HSE06 on r²SCAN geometries predicts that GaAlAs2 (space group P-4m2) with 12.5% of the Ga atoms replaced by Cd (1.4×10²¹ cm⁻³) (long-range-ordered alloy, regularly spaced neutral dopants, constrained to the pristine r2SCAN cell, no SO coupling) (remark: this method missed its lab check) has a calculated E_g(charged) − E_g(neutral) for the undoped host with as many holes in jellium of -0.009 eV, an increase in the optical gap ΔE_g,opt (undoped host, equal hole density in jellium) of 0.376 eV, a hole effective mass from the plasma frequency (undoped host in jellium, same p) of 0.494 m_0 and an unscreened plasma energy of the undoped host at the same hole concentration with a jellium background of 1.95 eV.
LAK on r²SCAN geometries predicts that heavily doped AlP (F-43m) with 1.56% substitution of P by S ([S] = 3.8×10²⁰ cm⁻³) (periodically repeated neutral dopants, lattice constants fixed at the undoped r2SCAN values, no SOC) (remark: the same calculation in HSE06 missed its lab check) has a calculated Δ(E_C − E_V) of the pristine host with the same density n of jellium-compensated electrons of -0.001 eV, an optical effective mass m*_opt of the dopant-free host with as many extra electrons and a uniform neutralizing background of 0.419 m_0 and an unscreened ω_p of the jellium-compensated pristine host at equal electron concentration of 1.12 eV.
TASK on r²SCAN geometries predicts that GaP (F-43m) with Te on 3.12% of the P sites (7.7×10²⁰ cm⁻³) (periodic array of neutral dopants, at the undoped r2SCAN lattice, no spin-orbit coupling) (remark: the same calculation in HSE06 missed its lab check) has a calculated Δ(E_C − E_V) of the pristine host with the same density n of jellium-compensated electrons of -0.023 eV.
HSE06 on r²SCAN geometries predicts that heavily doped AlSb (F-43m) with 3.12% substitution of Al by Cd ([Cd] = 5.4×10²⁰ cm⁻³) (without spin-orbit coupling, r2SCAN+rVV10 cell size and shape kept as before doping, periodically spaced neutral dopants) (remark: this method missed its lab check) has a calculated E_g(charged) − E_g(neutral) for the undoped host with as many holes in jellium of 0.001 eV, a hole effective mass from the plasma frequency (undoped host in jellium, same p) of 0.412 m_0 and an unscreened plasma energy of the undoped host at the same hole concentration with a jellium background of 1.34 eV.
HSE06 on r²SCAN geometries predicts that diamond (Fd-3m) with As on 3.12% of the C sites (5.5×10²¹ cm⁻³) (periodic array of neutral dopants, at the undoped r2SCAN lattice, no spin-orbit coupling) (remark: this method missed its lab check) has a calculated Δ(E_C − E_V) of the pristine host with the same density n of jellium-compensated electrons of -0.117 eV, an optical effective mass m*_opt of the dopant-free host with as many extra electrons and a uniform neutralizing background of 0.455 m_0 and an unscreened ω_p of the jellium-compensated pristine host at equal electron concentration of 4.10 eV.
r²SCAN predicts that beryllium-doped silicon (Fd-3m) with a substitutional dopant concentration of 3.9×10²⁰ cm⁻³ (0.781 at.%) (periodically repeated neutral dopants, lattice constants fixed at the undoped r2SCAN values, no SOC) (remark: the same calculation in HSE06 missed its lab check) has a calculated E_g(charged) − E_g(neutral) for the undoped host with as many holes in jellium of 0.016 eV, a hole effective mass from the plasma frequency (undoped host in jellium, same p) of 0.366 m_0 and an unscreened plasma energy of the undoped host at the same hole concentration with a jellium background of 1.71 eV.
r²SCAN predicts that BAs (F-43m) with Ge on 6.25% of the B sites (2.3×10²¹ cm⁻³) (periodic array of neutral dopants, at the undoped r2SCAN lattice, no spin-orbit coupling) (remark: the same calculation in HSE06 missed its lab check) has a calculated Δ(E_C − E_V) of the pristine host with the same density n of jellium-compensated electrons of -0.019 eV, an optical effective mass m*_opt of the dopant-free host with as many extra electrons and a uniform neutralizing background of 0.404 m_0 and an unscreened ω_p of the jellium-compensated pristine host at equal electron concentration of 2.79 eV.
TASK on r²SCAN geometries gives ZnTe (F-43m) with Cl on 1.56% of the Te sites (2.8×10²⁰ cm⁻³) (periodic array of neutral dopants, at the undoped r2SCAN+rVV10 lattice, no spin-orbit coupling) (remark: the same calculation in HSE06 missed its lab check) a calculated Δ(E_C − E_V) of the pristine host with the same density n of jellium-compensated electrons of -0.006 eV.
TASK on r²SCAN geometries gives ZnSe (F-43m) with P on 1.56% of the Se sites (3.4×10²⁰ cm⁻³) (periodic array of neutral dopants, at the undoped r2SCAN lattice, no spin-orbit coupling) (remark: the same calculation in HSE06 missed its lab check) a calculated E_g(charged) − E_g(neutral) for the undoped host with as many holes in jellium of 0.012 eV, an increase in the optical gap ΔE_g,opt (undoped host, equal hole density in jellium) of 0.184 eV, a hole effective mass from the plasma frequency (undoped host in jellium, same p) of 0.682 m_0 and an unscreened plasma energy of the undoped host at the same hole concentration with a jellium background of 0.833 eV.
LAK on r²SCAN geometries gives InSb (F-43m) with Ge on 6.25% of the Sb sites (9.0×10²⁰ cm⁻³) (periodic array of neutral dopants, at the undoped r2SCAN+rVV10 lattice, no spin-orbit coupling) (remark: the same calculation in HSE06 missed its lab check) a calculated E_g(charged) − E_g(neutral) for the undoped host with as many holes in jellium of -0.004 eV, an increase in the optical gap ΔE_g,opt (undoped host, equal hole density in jellium) of 0.595 eV, a hole effective mass from the plasma frequency (undoped host in jellium, same p) of 0.408 m_0 and an unscreened plasma energy of the undoped host at the same hole concentration with a jellium background of 1.75 eV.
r²SCAN on r²SCAN+rVV10 geometries gives 2H-WSe2 (space group P63/mmc) with Sb replacing 2.08% of the Se atoms (6.7×10²⁰ cm⁻³) (periodically doped bulk layered solid, neutral dopants, cell held at the pristine r2SCAN+rVV10 size and shape, no spin-orbit interaction) (remark: the same calculation in HSE06 missed its lab check) a calculated E_g(charged) − E_g(neutral) for the undoped host with as many holes in jellium of 0.008 eV.
TASK on r²SCAN geometries predicts that heavily doped SiGe (F-43m) with 1.56% substitution of Ge by Be ([Be] = 3.7×10²⁰ cm⁻³) (long-range-ordered alloy, regularly spaced neutral dopants, constrained to the pristine r2SCAN cell, no SO coupling) (remark: the same calculation in HSE06 missed its lab check) has a calculated E_g(charged) − E_g(neutral) for the undoped host with as many holes in jellium of 0.018 eV, a hole effective mass from the plasma frequency (undoped host in jellium, same p) of 0.294 m_0 and an unscreened plasma energy of the undoped host at the same hole concentration with a jellium background of 1.85 eV.
TASK on r²SCAN geometries gives heavily doped BP (F-43m) with 1.56% substitution of P by Si ([Si] = 6.7×10²⁰ cm⁻³) (periodically repeated neutral dopants, lattice constants fixed at the undoped r2SCAN values, no SOC) (remark: the same calculation in HSE06 missed its lab check) a calculated E_g(charged) − E_g(neutral) for the undoped host with as many holes in jellium of 0.010 eV, a hole effective mass from the plasma frequency (undoped host in jellium, same p) of 0.354 m_0 and an unscreened plasma energy of the undoped host at the same hole concentration with a jellium background of 1.62 eV.
r²SCAN predicts that GaAs (F-43m) with Mn on 3.12% of the Ga sites (6.9×10²⁰ cm⁻³) (periodic array of neutral dopants, at the undoped r2SCAN lattice, site symmetry -43m, no spin-orbit coupling) (remark: the same calculation in HSE06 missed its lab check) has a calculated E_g(charged) − E_g(neutral) for the undoped host with as many holes in jellium of 0.006 eV, an increase in the optical gap ΔE_g,opt (undoped host, equal hole density in jellium) of 0.422 eV, a hole effective mass from the plasma frequency (undoped host in jellium, same p) of 0.411 m_0 and an unscreened plasma energy of the undoped host at the same hole concentration with a jellium background of 1.52 eV.
HSE06 on r²SCAN geometries gives R3m-phase InGaZnO4 doped on the Zn site at Tl/(Tl + Zn) = 11.1 at.% (1.4×10²¹ Tl atoms/cm³) (periodically doped crystal, Ga and Zn segregated by layer, neutral dopants, cell held at the pristine r2SCAN size and shape, no spin-orbit interaction) (remark: this method missed its lab check) a calculated Δ(E_C − E_V) of the pristine host with the same density n of jellium-compensated electrons of -0.130 eV, an upward shift of the absorption onset energy (pristine host, same electron density, uniform neutralising background) of 1.257 eV, an optical effective mass m*_opt of the dopant-free host with as many extra electrons and a uniform neutralizing background of 0.443 m_0 and an unscreened ω_p of the jellium-compensated pristine host at equal electron concentration of 2.06 eV.
LAK on r²SCAN geometries gives heavily doped BP (F-43m) with 1.56% substitution of P by Ge ([Ge] = 6.7×10²⁰ cm⁻³) (periodically repeated neutral dopants, lattice constants fixed at the undoped r2SCAN values, no SOC) (remark: the same calculation in HSE06 missed its lab check) a calculated E_g(charged) − E_g(neutral) for the undoped host with as many holes in jellium of 0.010 eV, a hole effective mass from the plasma frequency (undoped host in jellium, same p) of 0.399 m_0 and an unscreened plasma energy of the undoped host at the same hole concentration with a jellium background of 1.52 eV.
r²SCAN predicts that wurtzite CdSe (P63mc) with In on 1.39% of the Cd sites (2.4×10²⁰ cm⁻³) (periodic array of neutral dopants, at the undoped r2SCAN+rVV10 lattice, no spin-orbit coupling) (remark: the same calculation in HSE06 missed its lab check) has a calculated Δ(E_C − E_V) of the pristine host with the same density n of jellium-compensated electrons of -0.007 eV, an upward shift of the absorption onset energy (pristine host, same electron density, uniform neutralising background) of 0.900 eV, an optical effective mass m*_opt of the dopant-free host with as many extra electrons and a uniform neutralizing background of 0.260 m_0 and an unscreened ω_p of the jellium-compensated pristine host at equal electron concentration of 1.14 eV.
TASK on r²SCAN+rVV10 geometries predicts that 2H-MoS2 (space group P63/mmc) with Re replacing 3.12% of the Mo atoms (5.8×10²⁰ cm⁻³) (periodically doped bulk layered solid, neutral dopants, cell held at the pristine r2SCAN+rVV10 size and shape, no spin-orbit interaction) (remark: the same calculation in HSE06 missed its lab check; the band edge that is followed isn't the host's outermost in this method) has a calculated Δ(E_C − E_V) of the pristine host with the same density n of jellium-compensated electrons of -0.006 eV.
HSE06 on r²SCAN geometries predicts that BN in the cubic F-43m structure with 3.12% of the B atoms replaced by Si (2.7×10²¹ cm⁻³) (periodically repeated neutral dopants, lattice constants fixed at the undoped r2SCAN values, no SOC) (remark: this method missed its lab check) has a calculated Δ(E_C − E_V) of the pristine host with the same density n of jellium-compensated electrons of -0.117 eV, an optical effective mass m*_opt of the dopant-free host with as many extra electrons and a uniform neutralizing background of 0.420 m_0 and an unscreened ω_p of the jellium-compensated pristine host at equal electron concentration of 2.95 eV.
LAK on r²SCAN geometries gives Zn2SnO4 (P4122) with W on 12.5% of the Zn sites (3.1×10²¹ cm⁻³) (periodic array of neutral dopants, site beside 6 O, at the undoped r2SCAN lattice, site symmetry 2, no spin-orbit coupling) (remark: the same calculation in HSE06 missed its lab check) a calculated Δ(E_C − E_V) of the pristine host with the same density n of jellium-compensated electrons of -0.020 eV, an upward shift of the absorption onset energy (pristine host, same electron density, uniform neutralising background) of 1.897 eV, an optical effective mass m*_opt of the dopant-free host with as many extra electrons and a uniform neutralizing background of 0.571 m_0 and an unscreened ω_p of the jellium-compensated pristine host at equal electron concentration of 2.73 eV.
TASK on r²SCAN geometries predicts that S-substituted GaAlAs2 (P-4m2, 1.56% of As atoms replaced, dopant density 3.4×10²⁰ cm⁻³) (long-range-ordered alloy, regularly spaced neutral dopants, constrained to the pristine r2SCAN cell, no SO coupling) (remark: the same calculation in HSE06 missed its lab check) has a calculated Δ(E_C − E_V) of the pristine host with the same density n of jellium-compensated electrons of -0.008 eV.
TASK on r²SCAN geometries predicts that heavily doped AlAs (F-43m) with 3.12% substitution of Al by Si ([Si] = 6.8×10²⁰ cm⁻³) (periodically repeated neutral dopants, lattice constants fixed at the undoped r2SCAN values, no SOC) (remark: the same calculation in HSE06 missed its lab check) has a calculated Δ(E_C − E_V) of the pristine host with the same density n of jellium-compensated electrons of -0.054 eV, an optical effective mass m*_opt of the dopant-free host with as many extra electrons and a uniform neutralizing background of 0.383 m_0 and an unscreened ω_p of the jellium-compensated pristine host at equal electron concentration of 1.57 eV.
r²SCAN predicts that Bi-substituted Si3Ge (P-4m2, 3.12% of Ge atoms replaced, dopant density 3.8×10²⁰ cm⁻³) (long-range-ordered alloy, regularly spaced neutral dopants, constrained to the pristine r2SCAN cell, no SO coupling) (remark: the same calculation in HSE06 missed its lab check) has a calculated Δ(E_C − E_V) of the pristine host with the same density n of jellium-compensated electrons of 0.000 eV.
LAK on r²SCAN geometries predicts that AlP (space group F-43m) doped with Si to 1.5×10²¹ cm⁻³ (6.25% substitution of Al) (periodically repeated neutral dopants, lattice constants fixed at the undoped r2SCAN values, no SOC) (remark: the same calculation in HSE06 missed its lab check) has a calculated Δ(E_C − E_V) of the pristine host with the same density n of jellium-compensated electrons of -0.013 eV, an optical effective mass m*_opt of the dopant-free host with as many extra electrons and a uniform neutralizing background of 0.483 m_0 and an unscreened ω_p of the jellium-compensated pristine host at equal electron concentration of 2.08 eV.
LAK on r²SCAN geometries gives BAs (space group F-43m) doped with Si to 1.1×10²¹ cm⁻³ (3.12% substitution of B) (periodically repeated neutral dopants, lattice constants fixed at the undoped r2SCAN values, no SOC) (remark: the same calculation in HSE06 missed its lab check) a calculated Δ(E_C − E_V) of the pristine host with the same density n of jellium-compensated electrons of -0.009 eV, an optical effective mass m*_opt of the dopant-free host with as many extra electrons and a uniform neutralizing background of 0.377 m_0 and an unscreened ω_p of the jellium-compensated pristine host at equal electron concentration of 2.04 eV.
TASK on r²SCAN geometries gives Cd-substituted GaAlAs2 (P-4m2, 3.12% of Ga atoms replaced, dopant density 3.4×10²⁰ cm⁻³) (long-range-ordered alloy, regularly spaced neutral dopants, constrained to the pristine r2SCAN cell, no SO coupling) (remark: the same calculation in HSE06 missed its lab check) a calculated E_g(charged) − E_g(neutral) for the undoped host with as many holes in jellium of 0.007 eV, a hole effective mass from the plasma frequency (undoped host in jellium, same p) of 0.465 m_0 and an unscreened plasma energy of the undoped host at the same hole concentration with a jellium background of 1.01 eV.
LAK on r²SCAN geometries predicts that BP (space group F-43m) doped with C to 2.7×10²¹ cm⁻³ (6.25% substitution of P) (periodically repeated neutral dopants, lattice constants fixed at the undoped r2SCAN values, no SOC) (remark: the same calculation in HSE06 missed its lab check) has a calculated E_g(charged) − E_g(neutral) for the undoped host with as many holes in jellium of 0.041 eV, a hole effective mass from the plasma frequency (undoped host in jellium, same p) of 0.450 m_0 and an unscreened plasma energy of the undoped host at the same hole concentration with a jellium background of 2.86 eV.
LAK on r²SCAN geometries predicts that heavily doped CdTe (F-43m) with 1.56% substitution of Te by I ([I] = 2.3×10²⁰ cm⁻³) (without spin-orbit coupling, r2SCAN+rVV10 cell size and shape kept as before doping, periodically spaced neutral dopants) (remark: the same calculation in HSE06 missed its lab check) has a calculated Δ(E_C − E_V) of the pristine host with the same density n of jellium-compensated electrons of -0.002 eV, an upward shift of the absorption onset energy (pristine host, same electron density, uniform neutralising background) of 0.818 eV, an optical effective mass m*_opt of the dopant-free host with as many extra electrons and a uniform neutralizing background of 0.276 m_0 and an unscreened ω_p of the jellium-compensated pristine host at equal electron concentration of 1.06 eV.
TASK on r²SCAN geometries predicts that heavily doped GaP (F-43m) with 1.56% substitution of Ga by Zn ([Zn] = 3.9×10²⁰ cm⁻³) (periodically repeated neutral dopants, lattice constants fixed at the undoped r2SCAN values, no SOC) (remark: the same calculation in HSE06 missed its lab check) has a calculated E_g(charged) − E_g(neutral) for the undoped host with as many holes in jellium of 0.012 eV, a hole effective mass from the plasma frequency (undoped host in jellium, same p) of 0.424 m_0 and an unscreened plasma energy of the undoped host at the same hole concentration with a jellium background of 1.12 eV.
TASK on r²SCAN geometries gives heavily doped InSb (F-43m) with 6.25% substitution of In by Cd ([Cd] = 9.0×10²⁰ cm⁻³) (without spin-orbit coupling, r2SCAN+rVV10 cell size and shape kept as before doping, periodically spaced neutral dopants) (remark: the same calculation in HSE06 missed its lab check) a calculated E_g(charged) − E_g(neutral) for the undoped host with as many holes in jellium of 0.007 eV, an increase in the optical gap ΔE_g,opt (undoped host, equal hole density in jellium) of 0.629 eV, a hole effective mass from the plasma frequency (undoped host in jellium, same p) of 0.390 m_0 and an unscreened plasma energy of the undoped host at the same hole concentration with a jellium background of 1.79 eV.
TASK on r²SCAN geometries predicts that Zn2SnO4 (P4122) doped with 1.5×10^21 cm^-3 Ta on Sn sites (12.5% substitution) (periodically repeated neutral dopants, lattice constants fixed at the undoped r2SCAN values, no SOC) (remark: the same calculation in HSE06 missed its lab check) has a calculated Δ(E_C − E_V) of the pristine host with the same density n of jellium-compensated electrons of -0.055 eV, an upward shift of the absorption onset energy (pristine host, same electron density, uniform neutralising background) of 1.244 eV, an optical effective mass m*_opt of the dopant-free host with as many extra electrons and a uniform neutralizing background of 0.481 m_0 and an unscreened ω_p of the jellium-compensated pristine host at equal electron concentration of 2.10 eV.
LAK on r²SCAN geometries predicts that heavily doped AlP (F-43m) with 3.12% substitution of P by S ([S] = 7.6×10²⁰ cm⁻³) (periodically repeated neutral dopants, lattice constants fixed at the undoped r2SCAN values, no SOC) (remark: the same calculation in HSE06 missed its lab check) has a calculated Δ(E_C − E_V) of the pristine host with the same density n of jellium-compensated electrons of -0.004 eV, an optical effective mass m*_opt of the dopant-free host with as many extra electrons and a uniform neutralizing background of 0.450 m_0 and an unscreened ω_p of the jellium-compensated pristine host at equal electron concentration of 1.53 eV.